DFT results

FrSeO₂F (P2₁/m, #11), (010) facet, 9.9 Å film / DFT-PBEsol / IP: 6.57 eV
ScIn3GaN5 (R3m), (11-20) surface, 6.9 Å film / DFT-r2SCAN / IP: 5.00 eV
HgCdS₂ (R3m, #160), (112̄0) facet, 4.1 Å film / SCAN / IP: 5.99 eV
PdSeI2 (P-1), (010) surface, 19.0 Å film / DFT-r2SCAN / IP: 5.84 eV
antimony(III) telluride (Sb₂Te₃) (Fdd2, #43), (110) facet, 9.5 Å film / HSE12 / IP: 4.84 eV
B₂CS (I4̄2d, #122), (110) facet, 5.8 Å film / DFT (LDA) / IP: 5.47 eV
MnO2 (I4/m), (110) surface, 20.6 Å film / HISS (remark: not the ground state) / IP: 9.35 eV
TiCs₂ClBr₅ (I4mm, #107), (100) facet, 11.2 Å film / DFT-r2SCAN / IP: 6.58 eV
BaAl2Te4 (P4/nbm), (101) surface, 10.5 Å film / DFT-r2SCAN (remark: doubtful: the cells may differ in a second way, such as a distortion that only some of them made, so their differences needn't come from the stated change) / IP: 5.45 eV
Sn₂VTi₂S₁₀ (C2/m, #12), sheet, 2 layers / r²SCAN+D3(BJ) / IP: 6.47 eV
HgCd₂S₂Se (Imm2, #44), (010) facet, 4.2 Å film / DFT-HSE06 / IP: 6.07 eV
shcherbinaite (vanadium(V) oxide), (100) facet, 8.8 Å film / DFT (LDA) / IP: 7.51 eV
SrHN (Cmcm, #63), (001) facet, 16.3 Å film / DFT-PBEsol / IP: 2.66 eV
AlGaBa (P4/nmm, #129), (100) facet, 4.4 Å film / DFT-PBEsol / IP: 2.78 eV
SrBaSeTe (R3m, #160), (112̄0) facet, 4.6 Å film / WC / IP: 4.47 eV
InGeS3, Zn substituting for In in a sheet, 1 in 8 / DFT-HSE06 (remark: doubtful: the k-mesh, or the interpolation on it, may be too coarse) / IP: 6.64 eV